First-principles data

1. PtNiS2Br2(10-16) surface (space group P-3m1, No. 164): r2SCAN+rVV10 surface energy 0.79 J/m²
2. KInSb4 (space group Pnma), (011) surface: r2SCAN surface energy 0.43 J/m²
3. Ta2Zr3Hf2ZnO16(010) surface (space group P1, No. 1): r2SCAN surface energy 1.42 J/m²
4. Al3IrHf2(11-23) surface (space group R-3m, No. 166): r2SCAN surface energy 2.03 J/m²